Calculated properties

[r²SCAN] Ga3Ni3Ge2(11-20) surface (space group #160), nonmagnetic calculation: surface energy per unit area = 1.19 J/m2
[r²SCAN] PtMo5Ge2(110) surface (space group #140): surface energy per unit area = 2.20 J/m2
[PBEsol] TiAl3Ga5O14(-121) surface (space group #1): surface energy per unit area = 1.44 J/m2
[r²SCAN] Zn23CuO24(201) surface (space group #12): surface energy per unit area = 1.02 J/m2
[r²SCAN] HgAl2SiO6 (space group P21/c), (010) surface: surface energy per unit area = 0.89 J/m2
[r²SCAN] MoTa3CsSi8N16(010) surface (space group #25): surface energy per unit area = 0.22 J/m2
[r²SCAN] Cd2PCl(101) surface (space group #122): surface energy per unit area = 0.32 J/m2
[r²SCAN] Al2TmGe2(001) surface (space group #129) (remark: perhaps lowered by a distortion): surface energy per unit area = 0.49 J/m2
[r²SCAN] MgTi6Ru7 (space group R-3), (10-11) surface: surface energy per unit area = 2.77 J/m2
[r²SCAN] bridgmanite (MgSiO3), (140) facet: surface energy per unit area = 1.16 J/m2
[r²SCAN] GaFe(10-11) surface (space group #191): surface energy per unit area = 1.89 J/m2
[r²SCAN] TaTi2C2N(0001) surface (space group #194): surface energy per unit area = 2.70 J/m2
[r²SCAN] Cs2Ba2Ca3H8S2 (space group I4/mmm), (100) surface: surface energy per unit area = 0.48 J/m2
[r²SCAN+rVV10] BiLi7S2(11-2) surface (space group #12): surface energy per unit area = 0.44 J/m2
[r²SCAN+rVV10] SnAu4Cu2Pd3(151) surface (space group #65): surface energy per unit area = 1.41 J/m2
[r²SCAN] BeSi30N40(10-1) surface (space group #6) (remark: may be polar): surface energy per unit area = 2.53 J/m2